First-principles data

LaClAt₂ (R3m); rev-vdW-DF2; elastic stiffness constant C33: 18.67 GPa; elastic stiffness constant C44: 6.46 GPa; isotropic Poisson ratio (VRH): 0.326
Nb2Rh2TlSb (I-42d); DFT-HSE06; elastic stiffness constant C33: 261.6 GPa; elastic stiffness constant C44: 68.51 GPa; isotropic Poisson ratio (VRH): 0.328; polycrystalline longitudinal elastic wave velocity vl: 5.073 km/s; polycrystalline transverse sound velocity: 2.564 km/s; Debye temperature from elastic constants: 318.5 K
CaInSbSe (R3m); DFT-PBEsol; elastic stiffness constant C33: 48.31 GPa; elastic stiffness constant C44: 1.36 GPa; isotropic Poisson ratio (VRH): 0.427
MgTe (magnesium telluride) (R3m); DFT-HSE06; elastic stiffness constant C33: 60.93 GPa; elastic stiffness constant C44: 11.59 GPa; isotropic Poisson ratio (VRH): 0.340; polycrystalline longitudinal elastic wave velocity vl: 3.827 km/s; polycrystalline transverse sound velocity: 1.883 km/s; Debye temperature from elastic constants: 194.8 K
Ni₂AgCuSn₄ intermetallic (P3̄m1); DFT-PBEsol; elastic stiffness constant C33: 162.2 GPa; elastic stiffness constant C44: 62.25 GPa; isotropic Poisson ratio (VRH): 0.332; polycrystalline longitudinal elastic wave velocity vl: 4.255 km/s; polycrystalline transverse sound velocity: 2.134 km/s; Debye temperature from elastic constants: 270.1 K
BaRa₂Ga₃Si₃H₃ (R3), on the lattice of BaRa2Al3Si3H3; DFT-PBEsol; elastic stiffness constant C33: 63.97 GPa; elastic stiffness constant C44: 41.49 GPa; isotropic Poisson ratio (VRH): 0.182; polycrystalline longitudinal elastic wave velocity vl: 4.083 km/s; polycrystalline transverse sound velocity: 2.546 km/s; Debye temperature from elastic constants: 301.6 K
ordered Hf₀.₅Zr₁.₅PbAs (P3m1), on the lattice of HfZr3Sb2As2; DFT-r2SCAN; elastic stiffness constant C33: 165.7 GPa; elastic stiffness constant C44: 104.8 GPa; isotropic Poisson ratio (VRH): 0.368
BiSF (P4/nmm); DFT (LDA); elastic stiffness constant C33: 180.6 GPa; elastic stiffness constant C44: 0.92 GPa; isotropic Poisson ratio (VRH): 0.422
SbI₃ (P3̄1m), on the lattice of RuI3; r²SCAN+rVV10; elastic stiffness constant C33: 83.52 GPa; elastic stiffness constant C44: 23.83 GPa; isotropic Poisson ratio (VRH): 0.337
Ga₃Al₃P₄Sb₂ (P3m1); DFT-HSE06; elastic stiffness constant C33: 156.0 GPa; elastic stiffness constant C44: 38.71 GPa; isotropic Poisson ratio (VRH): 0.246; empirically estimated Vickers hardness: 6.702 GPa; polycrystalline longitudinal elastic wave velocity vl: 5.798 km/s; polycrystalline transverse sound velocity: 3.363 km/s
HfPt₂Se₃Te₃ (P3m1); r²SCAN+D3(BJ); elastic stiffness constant C33: 31.52 GPa; elastic stiffness constant C44: 21.20 GPa; isotropic Poisson ratio (VRH): 0.223
Hf3GeO8 (I-42m), on the lattice of Hf3SiO8; DFT-r2SCAN; elastic stiffness constant C33: 386.2 GPa; elastic stiffness constant C44: 27.60 GPa; isotropic Poisson ratio (VRH): 0.379; polycrystalline longitudinal elastic wave velocity vl: 5.949 km/s; polycrystalline transverse sound velocity: 2.623 km/s; Debye temperature from elastic constants: 401.8 K
La2CI2 (P-3m1); rev-vdW-DF2; elastic stiffness constant C33: 40.03 GPa; elastic stiffness constant C44: 8.57 GPa; isotropic Poisson ratio (VRH): 0.281
Pt₂Pb₃ intermetallic (P3̄m1); DFT (LDA); elastic stiffness constant C33: 97.89 GPa; elastic stiffness constant C44: 22.63 GPa; isotropic Poisson ratio (VRH): 0.415; polycrystalline longitudinal elastic wave velocity vl: 2.778 km/s; polycrystalline transverse sound velocity: 1.061 km/s; Debye temperature from elastic constants: 125.6 K
Li2CaMgI6 (R3); DFT-PBEsol; elastic stiffness constant C33: 38.33 GPa; elastic stiffness constant C44: 12.18 GPa; isotropic Poisson ratio (VRH): 0.290; polycrystalline longitudinal elastic wave velocity vl: 2.899 km/s; polycrystalline transverse sound velocity: 1.577 km/s; Debye temperature from elastic constants: 164.5 K
V4WC4N (R-3m); DFT-r2SCAN; elastic stiffness constant C33: 580.2 GPa; elastic stiffness constant C44: 199.3 GPa; isotropic Poisson ratio (VRH): 0.243; polycrystalline longitudinal elastic wave velocity vl: 8.600 km/s; polycrystalline transverse sound velocity: 5.013 km/s; Debye temperature from elastic constants: 790.7 K
Sr₃Sc₂O₅Te (P4/mmm); DFT-HSE06; elastic stiffness constant C33: 111.4 GPa; elastic stiffness constant C44: 41.29 GPa; isotropic Poisson ratio (VRH): 0.266; polycrystalline longitudinal elastic wave velocity vl: 5.608 km/s; polycrystalline transverse sound velocity: 3.164 km/s; Debye temperature from elastic constants: 404.7 K
Hf2Cu2SnSiAs2 (P-4m2); DFT-r2SCAN; elastic stiffness constant C33: 177.2 GPa; elastic stiffness constant C44: 62.90 GPa; isotropic Poisson ratio (VRH): 0.266; polycrystalline longitudinal elastic wave velocity vl: 4.787 km/s; polycrystalline transverse sound velocity: 2.704 km/s; Debye temperature from elastic constants: 348.4 K
CaZrSeO6 (P312); BEEF-vdW; elastic stiffness constant C33: 105.0 GPa; elastic stiffness constant C44: 33.85 GPa; isotropic Poisson ratio (VRH): 0.295; polycrystalline longitudinal elastic wave velocity vl: 6.038 km/s; polycrystalline transverse sound velocity: 3.257 km/s; Debye temperature from elastic constants: 454.8 K
Ir₅Ag intermetallic (P4/mmm), on the lattice of Ir5Cu; DFT-PBEsol; elastic stiffness constant C33: 588.2 GPa; elastic stiffness constant C44: 243.0 GPa; isotropic Poisson ratio (VRH): 0.288; polycrystalline longitudinal elastic wave velocity vl: 5.649 km/s; polycrystalline transverse sound velocity: 3.082 km/s; Debye temperature from elastic constants: 427.7 K
NaZn₂AlSe₄ (sodium zinc aluminum selenide) (I4̄2m); DFT-PBEsol; elastic stiffness constant C33: 58.26 GPa; elastic stiffness constant C44: 21.15 GPa; isotropic Poisson ratio (VRH): 0.360; polycrystalline longitudinal elastic wave velocity vl: 4.125 km/s; polycrystalline transverse sound velocity: 1.930 km/s; Debye temperature from elastic constants: 223.4 K
HgAl₂Te₄ (mercury aluminum telluride) (P4̄2m); DFT-r2SCAN; elastic stiffness constant C33: 45.81 GPa; elastic stiffness constant C44: 20.33 GPa; isotropic Poisson ratio (VRH): 0.283; polycrystalline longitudinal elastic wave velocity vl: 3.216 km/s; polycrystalline transverse sound velocity: 1.769 km/s; Debye temperature from elastic constants: 183.3 K
LaCu intermetallic (P6₃/mmc); DFT-r2SCAN; elastic stiffness constant C33: 11.13 GPa; elastic stiffness constant C44: 7.54 GPa; isotropic Poisson ratio (VRH): 0.331; polycrystalline longitudinal elastic wave velocity vl: 2.218 km/s; polycrystalline transverse sound velocity: 1.114 km/s; Debye temperature from elastic constants: 125.3 K
LaAu₂Cd₂ intermetallic (I4/mmm); DFT-HSE06; elastic stiffness constant C33: 130.0 GPa; elastic stiffness constant C44: 28.78 GPa; isotropic Poisson ratio (VRH): 0.351; polycrystalline longitudinal elastic wave velocity vl: 3.244 km/s; polycrystalline transverse sound velocity: 1.553 km/s; Debye temperature from elastic constants: 181.0 K